First-principles data

Mo(110) (clean surface), GaCl3 adsorbed on a full inhibitor layer of aniline (bound by aniline → C6H6N* + ½ H2; 2.6 per nm²), 1.54 nm² slab cell, gas phase at 10 Pa by transition-state theory on rev-vdW-DF2//r2SCAN+rVV10 (remark: not checked against measurements; with estimated vibrations) => log10 of the equilibrium fractional coverage by the intact molecule, ignoring reactions (250 °C) -1.1
W(110) (clean surface), Mo(CO)6 adsorbed on a full inhibitor layer of hexafluoroacetylacetone (enol) (bound by Hhfac → C5HO2F6* + ½ H2; 2.0 per nm²), less one molecule per cell,, 1.48 nm² slab cell, gas phase at 10 Pa by transition-state theory on r2SCAN+rVV10 (remark: not checked against measurements; with estimated vibrations) => log10 of the equilibrium fractional coverage by the intact molecule, ignoring reactions (250 °C) 0.0
a-Si₃N₄ with 4.3 NH₂/nm² and 4.3 NH/nm², tetrakis(tert-butoxo)hafnium adsorbed, 2.33 nm² slab cell, gas phase at 10 Pa by transition-state theory on HSE06-D3(BJ)//r2SCAN+rVV10 (remark: not checked against measurements; one patch of a glass that a learned potential made; the slab has a lower form) => log10 of the equilibrium fractional coverage by the intact molecule, ignoring reactions (250 °C) -6.2
bare TiN(100) slab, bis(ethylcyclopentadienyl)ruthenium adsorbed on a full inhibitor layer of benzotriazole (bound by benzotriazole → C6H4N3* + ½ H2; 5.0 per nm²), less one molecule per cell,, 1.78 nm² slab cell, gas phase at 10 Pa by transition-state theory on rev-vdW-DF2//r2SCAN+rVV10 (remark: not checked against measurements; with estimated vibrations) => log10 of the equilibrium fractional coverage by the intact molecule, ignoring reactions (250 °C) -9.6
amorphous SiO₂ with 4.1 OH per 100 Å² of surface, H2 adsorbed on a full inhibitor layer of butylphosphonic acid (bound by BuPO3H2 + OH* → PC4H10O3* + H2O; 3.4 per nm²), 1.45 nm² slab cell, gas phase at 10 Pa by transition-state theory on r2SCAN+rVV10 (remark: this method missed its lab check on layers' densities and losses; one patch of a glass that a learned potential made; the slab has a lower form) => log10 of the equilibrium fractional coverage by the intact molecule, ignoring reactions (250 °C) -7.9
amorphous Ta2O5 with 4.7 OH per nm², bis(ethylcyclopentadienyl)ruthenium adsorbed on a full inhibitor layer of butanethiol (bound by BuSH + OH* → C4H9S* + H2O; 3.1 per nm²), less one molecule per cell,, 1.27 nm² cell, gas at 10 Pa by transition-state theory on rev-vdW-DF2//r2SCAN+rVV10 (remark: not checked against measurements; one patch of a glass that a learned potential made; the slab has a lower form; with estimated vibrations) => log10 of the equilibrium fractional coverage by the intact molecule, ignoring reactions (250 °C) -3.1
hydroxylated monoclinic ZrO2(-111), with 4.5 bridging OH per nm², bis(ethylcyclopentadienyl)ruthenium adsorbed on a full inhibitor layer of trimethoxy(propyl)silane (bound by Si(nPr)(OMe)3 + H* → SiC5H13O2* + CH4O; 2.3 per nm²), 1.33 nm² cell, gas at 10 Pa by transition-state theory on rev-vdW-DF2//r2SCAN+rVV10 (remark: not checked against measurements; with estimated vibrations) => log10 of the equilibrium fractional coverage by the intact molecule, ignoring reactions (250 °C) -9.7
Ru(0001) (clean surface), HfI4 adsorbed on a full inhibitor layer of butanethiol (bound by BuSH → C4H9S* + ½ H2; 5.7 per nm²), less one molecule per cell,, 1.57 nm² slab cell, gas phase at 10 Pa by transition-state theory on optB88-vdW//r2SCAN+rVV10 (remark: not checked against measurements; it binds more strongly between the inhibitors; rates may be too high at low temperature; with estimated vibrations) => log10 of the equilibrium fractional coverage by the intact molecule, ignoring reactions (250 °C) -5.6
amorphous HfO₂ with 6.7 OH per 100 Å² of surface, tetrakis(ethylmethylamido)hafnium adsorbed on a full inhibitor layer of trimethoxy(propyl)silane (bound by Si(nPr)(OMe)3 + H* → SiC5H13O2* + CH4O; 2.5 per nm²), less one molecule per cell,, 1.19 nm² slab cell, gas phase at 10 Pa by transition-state theory on HSE06-D3(BJ)//r2SCAN+rVV10 (remark: not checked against measurements; crowded by its periodic images; one patch of a glass that a learned potential made; with estimated vibrations) => log10 of the equilibrium fractional coverage by the intact molecule, ignoring reactions (250 °C) -7.1
amorphous TiO2 with 4.1 OH per nm², TiCl4 adsorbed on a full inhibitor layer of bis(dimethylamino)dimethylsilane (bound by SiMe2(NMe2)2 + H* → SiC4H12N* + C2H7N; 2.0 per nm²), less one molecule per cell,, 1.46 nm² cell, gas at 10 Pa by transition-state theory on rev-vdW-DF2//r2SCAN+rVV10 (remark: not checked against measurements; one patch of a glass that a learned potential made; with estimated vibrations) => log10 of the equilibrium fractional coverage by the intact molecule, ignoring reactions (250 °C) -4.9
bare CoSi2(111), ending in a Si-Co-Si trilayer, butanethiol adsorbed, 1.10 nm² cell, gas at 10 Pa by transition-state theory on rev-vdW-DF2//r2SCAN+rVV10 (remark: not checked against measurements) => log10 of the equilibrium fractional coverage by the intact molecule, ignoring reactions (250 °C) -3.8
model native oxide of W: a-WO₃, 4.1 OH nm⁻², HfCl4 adsorbed on a full inhibitor layer of (dimethylamino)trimethylsilane (bound by SiMe3(NMe2) + H* → SiC3H9* + C2H7N; 2.7 per nm²), 1.46 nm² slab cell, gas phase at 10 Pa by transition-state theory on HSE06-D3(BJ)//r2SCAN+rVV10 (remark: not checked against measurements; one patch of a glass that a learned potential made; with estimated vibrations) => log10 of the equilibrium fractional coverage by the intact molecule, ignoring reactions (250 °C) -8.1
amorphous Al₂O₃ with 7.2 OH per 100 Å² of surface, HfCl4 adsorbed on a full inhibitor layer of ethanol (bound by EtOH + OH* → C2H5O* + H2O; 5.4 per nm²), 1.11 nm² slab cell, gas phase at 10 Pa by transition-state theory on optB88-vdW//r2SCAN+rVV10 (remark: not checked against measurements; one patch of a glass that a learned potential made; the slab has a lower form; with estimated vibrations) => log10 of the equilibrium fractional coverage by the intact molecule, ignoring reactions (250 °C) -4.4
Cu(111) (clean surface), (cyclopentadienyl)tris(dimethylamido)hafnium adsorbed on a full inhibitor layer of 1,2,4-triazole (bound by triazole → C2H2N3* + ½ H2; 5.4 per nm²), less one molecule per cell,, 1.48 nm² slab cell, gas phase at 10 Pa by transition-state theory on r2SCAN+rVV10 (remark: not checked against measurements; the inhibitors move aside, over an unknown barrier; with estimated vibrations) => log10 of the equilibrium fractional coverage by the intact molecule, ignoring reactions (250 °C) -2.9
bare NiAl(110) slab, HfCl4 adsorbed, 0.92 nm² slab cell, gas phase at 10 Pa by transition-state theory on rev-vdW-DF2//r2SCAN+rVV10 (remark: not checked against measurements) => log10 of the equilibrium fractional coverage by the intact molecule, ignoring reactions (250 °C) -0.6